compound; space group; functional; energy per atom referenced to the Pmm2 structure [meV atom⁻¹]
CaPbSn2O6; P4/mmm, tetragonal; r2SCAN meta-GGA; 18.09